First-principles data

Co [P63/mmc], W on Co's site at the prismatic ⟨a⟩ edge dislocation, Burgers vector 1/3⟨11-20⟩, line along [0001], glide plane (1-100), one defect per 8.2 Å of line by RPBE -> distance from W to its nearest atom (in the bulk) 2.54 Å, Löwdin charge of W (in the bulk) -0.09 e, Hirshfeld moment of W (in the bulk) 0.62 μB